DFT results

triclinic BiXeF<sub>9</sub> (P-1, #2) by r2SCAN+SOC -> spin-splitting energy ΔE (VB) 0.00 meV, linear-in-k valence-band spin-splitting parameter 0.00 eV Å, spin splitting Δ<sub>CB</sub> 0.00 meV, CB spin-splitting coefficient α 0.00 eV Å